First-principles data

Task: estimate the RPBE//rev-vdW-DF2 result for NH2NH adsorbed on Ir(211) precovered with 1.8 CH2CHCH2 per nm² (1.09 nm² cell) (remark: the same calculation in rev-vdW-DF2 missed its lab check on clean surfaces).
Answer: ΔEf [NH3(g)/H2(g) reference] 1.31 eV and change in adsorption energy relative to the clean surface (positive = weaker binding) 0.27 eV

Q: What does HSE06 on r2SCAN geometries give for an O atom (bonded to 3 In and 1 Zn; 3.42 Å from the defect) at an O vacancy (charge 0; the missing O was bonded to 3 In; nearest metals In at 2.1 Å, In at 2.2 Å, In at 2.8 Å, In at 3.6 Å and In at 3.6 Å) in amorphous indium gallium zinc oxide with an atomic ratio of In:Ga:Zn = 10:1:1 (remark: such values missed their lab check; a learned potential made the glass; it may ionize in a larger cell; includes a lasting rearrangement of the glass)?
A: The ¹⁷O quadrupolar coupling constant C_Q is 3.02 MHz.

Q: What does RPBE ΔSCF on r2SCAN+rVV10 geometries give for a C atom (bonded to 3 H and N) of intact adsorbed MeNH2 on bare Mo(110) (coverage 0.89 per nm²) (remark: its lab check passed, but had no case like this)?
A: The C 1s BE (vs. EF, one-point calibration to experiment) is 285.94 eV.

Q: What does rev-vdW-DF2 give for CH3N(C)CHCO* → CH3N(C)CH* + CO* on Co(0001) (remark: not checked against measurements)?
A: The reaction energy with each species adsorbed separately is -0.15 eV.

Task: estimate the ωB97X-D3(BJ) result for the homogeneous gas-phase silylation step YCl3 + Si2Cl6 → Y(SiCl3)Cl2 + SiCl4 (remark: a species has a lower isomer; an atom bridges the metal and another atom in the product).
Answer: ΔSr(T = 298 K, P = 1 bar) 7.0 J/(mol K) and zero-point vibrational energy contribution to the heat of reaction -0.7 kJ mol⁻¹

Q: What does r2SCAN on HSE06 geometries give for a manganese–vacancy defect pair (Mn_Ga–Vac_Ga) in gallium nitride (charge +1, spin 2, about C1 symmetry, nucleus: Ga with 4 N at 1.93 to 1.97 Å, 6.1 Å from the atom with the most spin) (remark: a state with opposed spins is lower; the ground state is unsure; the isotropic part lacks core polarization; in a test radical the isotropic part was over 25% off the all-electron value)?
A: The A_iso(⁶⁹Ga) is -23.2 MHz and the anisotropic part (A∥ − a_iso)/2 of the ⁶⁹Ga hyperfine interaction is 0.26 MHz.

Task: estimate the transition-state theory on r2SCAN+rVV10 result for the reaction O-ZnEt* + H2O → O-Zn(OH)* + C2H6 (co-reactant's ligand exchange; following O-H* + ZnEt2 → O-ZnEt* + C2H6; the grafted Zn is bonded to one O and one OH of the surface) on hydroxylated rutile SnO2(110) with terminal OH at 4.7 nm⁻² and bridging OH at 4.7 nm⁻² (periodic surface cell, 1.29 nm²) (remark: this method missed its lab check on barriers; a lower path may exist; sensitive to the slab's thickness).
Answer: base-10 logarithm of the per-site rate (s⁻¹, per free site) of barrier crossing from the gas at 1 Torr and 200 °C -0.4, base-10 logarithm of the per-site rate (s⁻¹, per free site) of barrier crossing from the gas at 1 Torr and 300 °C -0.2, base-10 logarithm of the per-site rate (s⁻¹, per free site) of barrier crossing from the gas at 1 Torr and 400 °C 0.1, base-10 logarithm of the rate constant (s⁻¹) at 100 °C, with the adsorbed state as the initial state -1.1, base-10 logarithm of the rate constant (s⁻¹) at 200 °C, with the adsorbed state as the initial state 1.8 and base-10 logarithm of the rate constant (s⁻¹) at 300 °C, with the adsorbed state as the initial state 3.7

Q: What does PBEsol give for the Bi impurity on the (100) surface of cubic copper (Fm-3m) (Bi embedded in the topmost layer midway between steps, replacing one Cu, Bi–Bi spacing 7.6 Å parallel to the steps, which run along [011] between 11.4 Å terraces on non-reconstructed vicinal (9 -1 1)) (remark: converged only to about 0.04 eV)?
A: The change in work function (Φ − Φ_clean) is -0.10 eV.